{"compound": "AlN", "system": "carbon at the nitrogen position (C(N)), charge +5, C relaxed off the site, like an interstitial beside a vacancy", "method": "r2SCAN meta-GGA", "distance from C to Al (the 3rd to 4th nearest Al among the neighbors of C and of its starting site) [Å]": 3.12, "stretching force constant between C and Al (the 3rd to 4th nearest Al among the neighbors of C and of its starting site) [eV/Å²]": -0.4, "distance from C to Al (the 5th nearest Al among the neighbors of C and of its starting site) [Å]": 4.32, "stretching force constant between C and Al (the 5th nearest Al among the neighbors of C and of its starting site) [eV/Å²]": 0.0}